First-principles data

[PBEsol] HIrSSe (space group R3m): hole conductivity effective mass (directional harmonic mean) = 1.024 m₀, Voigt–Reuss–Hill shear modulus = 19.19 GPa, Hill Young's modulus E_H = 51.50 GPa, elastic constant C11 = 163.1 GPa, elastic constant C12 = 56.52 GPa
[MS2] tetragonal In2 Sb1 Se1 (space group #123): near-Fermi-level density of states (DOS, window half-width ≈ 0.2 eV) = 0.327 states/eV per atom